First-principles data

According to MACE-MPA-0 (machine-learned potential), MnFe2 (P-3m1) has a formation energy from the elements of 0.06 eV per atom.

At the vdW-DF-cx level, copper thallium fluoride (CuTlF4) (R-3m) shows a formation energy from the elements of -1.61 eV per atom.

According to LDA, TaSi3C2Ge2 (P3m1) (remark: doubtful: it includes the strain energy of another functional's geometry) has a formation energy from the elements of 0.14 eV per atom.

At the vdW-DF-C09 level, AlB5Sb6 (Pm) shows a formation energy from the elements of 0.40 eV per atom.